Computed values

According to r²SCAN, Cr23C6-type Ni23B6 has a heat of formation of -0.2 eV per atom.